First-principles data

According to G0W0@ωB97X-D3(BJ)//ωB97X-D3(BJ), gaseous BMe2(OAc) (name: (acetato)dimethylborane) has a binding energy of occupied level 7 (counted from the highest, with levels of like energy grouped) of 14.2 eV, a binding energy of occupied level 8 (counted from the highest, with levels of like energy grouped) of 15.1 eV, a binding energy of occupied level 9 (counted from the highest, with levels of like energy grouped) of 15.2 eV, a binding energy of occupied level 10 (counted from the highest, with levels of like energy grouped) of 17.0 eV, a binding energy of occupied level 11 (counted from the highest, with levels of like energy grouped) of 17.6 eV and a binding energy of occupied level 12 (counted from the highest, with levels of like energy grouped) of 17.6 eV. According to G0W0@ωB97X-D3(BJ)//ωB97X-D3(BJ), gaseous RhOF2 (name: difluorooxorhodium) (remark: not checked against measurements) has a binding energy of occupied level 7 (counted from the highest, with levels of like energy grouped) of 15.1 eV, a binding energy of occupied level 8 (counted from the highest, with levels of like energy grouped) of 15.7 eV, a binding energy of occupied level 9 (counted from the highest, with levels of like energy grouped) of 15.9 eV, a binding energy of occupied level 10 (counted from the highest, with levels of like energy grouped) of 16.4 eV, a binding energy of occupied level 11 (counted from the highest, with levels of like energy grouped) of 17.4 eV and a binding energy of occupied level 12 (counted from the highest, with levels of like energy grouped) of 17.5 eV. At the G0W0@ωB97X-D3(BJ)//ωB97X-D3(BJ) level, gaseous ReI (name: rhenium monoiodide) (remark: not checked against measurements; a ground state's spin is unsure) shows a binding energy of occupied level 7 (counted from the highest, with levels of like energy grouped) of 11.5 eV, a binding energy of occupied level 8 (counted from the highest, with levels of like energy grouped) of 12.2 eV, a binding energy of occupied level 9 (counted from the highest, with levels of like energy grouped) of 20.1 eV and a binding energy of occupied level 10 (counted from the highest, with levels of like energy grouped) of 20.6 eV. According to G0W0@ωB97X-D3(BJ)//ωB97X-D3(BJ), gaseous C2H3Cl (name: chloroethylene) has a binding energy of occupied level 7 (counted from the highest, with levels of like energy grouped) of 19.6 eV.